| compound | case | functional | remark | result |
|---|---|---|---|---|
| F-terminated amorphous Al2O3 (7.2 F nm⁻²) | reaction Hf(NMe2)4 → Hf(NMe2)3* + NMe2* (Hf(NMe2)4 = tetrakis(dimethylamido)hafnium) at a full inhibitor layer of aniline (bound by aniline → aniline*; 0.9 per nm²), 10 Pa gas pressure, 1.11 nm² cell | transition-state theory on optB88-vdW//r2SCAN+rVV10 | not checked against measurements; from a constrained structure, not a true saddle; in the adsorbed product the ligand only bridges to the surface; no saddle was found; one patch of a glass that a learned potential made; the product can fall back, so it assumes a further step that takes 1 s; the slab has a lower form; with estimated vibrations | log10(r_net / s⁻¹) per site at 150 °C, competing reactions neglected 3.7; log10(r_net / s⁻¹) per site at 250 °C, competing reactions neglected 1.8; log10(r_net / s⁻¹) per site at 350 °C, competing reactions neglected -1.4 |
| clean (110) facet of Cu | reaction MoCl5 → MoCl4* + Cl* at a full inhibitor layer of butanethiol (bound by BuSH → C4H9S* + ½ H2; 5.6 per nm²), less one molecule per cell,, 1.08 nm² periodic slab model | optB88-vdW//r2SCAN+rVV10 | not checked against measurements; the inhibitors move aside, over an unknown barrier | reaction energy to the adsorbed products, relative to the separated reactants -2.49 eV |
| bare W(110) | MoF6 adsorbed on a full inhibitor layer of butanethiol (bound by BuSH → C4H9S* + ½ H2; 6.1 per nm²), less one molecule per cell,, 1.48 nm² cell, gas at 10 Pa | transition-state theory on r2SCAN+rVV10 | not checked against measurements; the inhibitors move aside, over an unknown barrier; the reference layer relaxed to a lower form; with estimated vibrations | log10(θ) at adsorption-desorption equilibrium for the intact molecule, 400 °C, reactions ignored 0.0 |
| F-terminated amorphous HfO2 (6.7 F nm⁻²) | reaction F* + HfCl4 → Cl* + HfFCl3 at a full inhibitor layer of aniline (bound by aniline → aniline*; 3.3 per nm²), less one molecule per cell,, 10 Pa gas pressure, 1.19 nm² cell | transition-state theory on r2SCAN+rVV10 | not checked against measurements; one patch of a glass that a learned potential made; the slab has a lower form; with estimated vibrations | kB T² d ln k/dT for the reaction from the adsorbed state at 250 °C 0.06 eV; log10 A (s⁻¹), reaction from the adsorbed state, 250 °C 13.1; log10 of the forward rate constant from the adsorbed state (s⁻¹) at 250 °C 12.5; log10 of the back-reaction rate constant in s⁻¹ at 250 °C 3.6; Ea,des of the gaseous product at 250 °C (Arrhenius) 2.09 eV; base-10 logarithm of the Arrhenius A factor for release of the gaseous product from the surface, in s⁻¹, at 250 °C 18.2 |
| clean (0001) facet of Ru | reaction Ru(EtCp)2 → C14H17Ru* + H* (by C-H scission; Ru(EtCp)2 = bis(ethylcyclopentadienyl)ruthenium) at a full inhibitor layer of (diethylamino)trimethylsilane (bound by SiMe3(NEt2) → SiC7H18N* + ½ H2; 1.9 per nm²), less one molecule per cell,, 10 Pa gas pressure, 1.57 nm² cell | transition-state theory on rev-vdW-DF2//r2SCAN+rVV10 | not checked against measurements; an unconfirmed saddle; the inhibitors move aside, over an unknown barrier; with estimated vibrations | kB T² d ln k/dT for the reaction from the adsorbed state at 250 °C 0.81 eV; log10 of the forward rate constant from the adsorbed state (s⁻¹) at 250 °C 5.3; log10 of the back-reaction rate constant in s⁻¹ at 250 °C 7.1; log10 of the probability of reaction per gas-surface collision at 250 °C 0.0 |
| (2×1) oxygen-covered Mo(110) surface (½ ML in threefold sites) | reaction [C6H5N]H* + Ru(EtCp)2 → [C6H5N]Ru(EtCp)* + EtCpH (Ru(EtCp)2 = bis(ethylcyclopentadienyl)ruthenium) at a full inhibitor layer of aniline (bound by aniline → C6H6N* + ½ H2; 3.9 per nm²), 10 Pa gas pressure, 1.82 nm² cell | transition-state theory on optB88-vdW//r2SCAN+rVV10 | not checked against measurements; from a constrained structure, not a true saddle; with estimated vibrations | log10 of the forward rate constant from the adsorbed state (s⁻¹) at 250 °C -41.3 |
| TiN (100), bare | bis(1-dimethylamino-2-propoxo)copper adsorbed on a full inhibitor layer of aniline (bound by aniline → C6H6N* + ½ H2; 4.5 per nm²), 1.78 nm² periodic slab model | r2SCAN+rVV10 | its electronic state is in doubt | shortest Cu–H distance between the molecule and an inhibitor (Cu in the molecule, H in the inhibitor) 2.54 angstrom; precursor Cu height above the top non-hydrogen atom of the undisturbed layer 3.4 angstrom; net Bader charge of the adsorbed molecule 0.02 e |
| β-Si3N4(0001) with 6.0 OH and 6.0 NH per nm², carrying the product of O-H* + Ru(dmpd)2 → O-Ru(dmpd)* + Hdmpd | reaction Ru(dmpd)* + H2 → RuH* + Hdmpd, 1.50 nm² cell | ωB97M-V//r2SCAN+rVV10 | not checked against measurements; the precursor's own reaction is doubtful; the slab has a lower form | reaction energy to the adsorbed products, relative to the separated reactants -0.10 eV; reaction energy including product desorption, relative to the separated reactants 2.39 eV; overall energy change from isolated reactants to isolated products (with annealing of the surface) 1.94 eV; E_des of the gaseous product 2.48 eV |
| amorphous SiO2 after drying, with exposed, strained Si and a free OH coverage of 1.4 per nm² | reaction Ru(EtCp)2 → RuC14H17* + H* (Ru(EtCp)2 = bis(ethylcyclopentadienyl)ruthenium) at a full inhibitor layer of aniline (bound by aniline → C6H6N* + H*; 1.4 per nm²), less one molecule per cell,, 1.45 nm² periodic slab model | ωB97M-V//r2SCAN+rVV10 | not checked against measurements; an unconfirmed saddle; crowded by its periodic images; one patch of a glass that a learned potential made; the slab has a lower form | surface reaction barrier starting from the adsorbed state 0.91 eV |
| OH-covered wurtzite CoO(0001) (5.7 bridging OH/nm²) as a model for the native oxide on Co | reaction O-H* + Ru(tmm)(CO)3 → O-Ru(CO)3(tmm·H)* (Ru(tmm)(CO)3 = tricarbonyl(trimethylenemethane)ruthenium) at a full inhibitor layer of aniline (bound by aniline + OH* → C6H6N* + H2O; 3.6 per nm²), less one molecule per cell,, 1.40 nm² periodic slab model | rev-vdW-DF2//r2SCAN+rVV10 | not checked against measurements; its electronic state is in doubt; other bonds change too; this method nearly closes the oxide's gap | reaction energy to the adsorbed products, relative to the separated reactants 0.15 eV |
| amorphous InGaZnO4 with 6.9×10¹⁴ OH/cm² | reaction [C6H5N]H* + Ru(EtCp)2 → [C6H5N]Ru(EtCp)* + EtCpH (Ru(EtCp)2 = bis(ethylcyclopentadienyl)ruthenium) at a full inhibitor layer of aniline (bound by aniline + OH* → C6H6N* + H2O; 4.3 per nm²), less one molecule per cell,, 1.16 nm² periodic slab model | optB88-vdW//r2SCAN+rVV10 | not checked against measurements; a higher saddle may lie on the way; crowded by its periodic images; one patch of a glass that a learned potential made; the slab has a lower form | surface reaction barrier starting from the adsorbed state 4.12 eV |
| OH-terminated a-MoO3 (4.1 OH/nm²) as a model for molybdenum native oxide | reaction O-H* + Ru(EtCp)(NC4H4) → O-Ru(NC4H4)* + EtCpH (Ru(EtCp)(NC4H4) = (ethylcyclopentadienyl)(pyrrolyl)ruthenium), 10 Pa gas pressure, 1.46 nm² cell | transition-state theory on r2SCAN+rVV10 | this method missed its lab check on sticking probabilities; one patch of a glass that a learned potential made | log10(r_net / s⁻¹) per site at 150 °C, competing reactions neglected -6.1; log10(r_net / s⁻¹) per site at 250 °C, competing reactions neglected -3.1; log10(r_net / s⁻¹) per site at 350 °C, competing reactions neglected -2.7; log10(r_net / s⁻¹) per site at 450 °C, competing reactions neglected -2.5 |
| adsorbate-free (010) face of NiSi (Miller indices referred to the Pnma cell with b shortest) | reaction Ru(EtCp)2 → Ru(EtCp)* + EtCp* (Ru(EtCp)2 = bis(ethylcyclopentadienyl)ruthenium) at a full inhibitor layer of (dimethylamino)trimethylsilane (bound by SiMe3(NMe2) → SiC5H14N* + ½ H2; 0.9 per nm²), 10 Pa gas pressure, 1.13 nm² cell | transition-state theory on rev-vdW-DF2//r2SCAN+rVV10 | not checked against measurements; from a constrained structure, not a true saddle; the slab has a lower form; with estimated vibrations | log10(r_net / s⁻¹) per site at 150 °C, competing reactions neglected -13.0; log10(r_net / s⁻¹) per site at 250 °C, competing reactions neglected -10.8; log10(r_net / s⁻¹) per site at 350 °C, competing reactions neglected -9.3 |
| clean (0001) facet of Co | bis(tert-butylimido)bis(dimethylamido)molybdenum adsorbed, 1.47 nm² periodic slab model | r2SCAN+rVV10 | - | adsorption-induced dipole moment per cell, positive if its positive end points away from the surface 1.47 e Å; adsorption-induced change in work function, ΔW -1.80 eV; adsorption-energy ZPE correction 0.03 eV; harmonic ΔS of adsorption at 250 °C and 1 bar -293 J/(mol K) |
| clean (111) facet of Pt | reaction Hf(OiPr)4 → Hf(OiPr)3* + OiPr* (Hf(OiPr)4 = tetraisopropoxohafnium), 1.67 nm² periodic slab model | r2SCAN+rVV10 | this method missed its lab check on barriers; the saddle may be that of another motion | transition-state level, with the zero of energy at the separated reactants -2.19 eV |